First-principles data

Q: What does rev-vdW-DF2 give for SnTaSe4 in P-6m2, hexagonal?
A: The lowest ω_opt(Γ) (< 0 if imaginary) is 12.77 cm⁻¹.

Task: estimate the r2SCAN result for CrSi2 in P6422 (-0.75% biaxial strain in the (0001) plane).
Answer: lowest ω_opt(Γ) (< 0 if imaginary) 212.2 cm⁻¹

Task: estimate the rigid-ion Morse (force field) result for ordered Ba0.5Ca0.5ZrO3 in Fm-3m, cubic.
Answer: lowest ω_opt(Γ) (< 0 if imaginary) -150.9 cm⁻¹

Task: estimate the PBE result for CdMgNF in P3m1, trigonal.
Answer: lowest ω_opt(Γ) (< 0 if imaginary) 73.13 cm⁻¹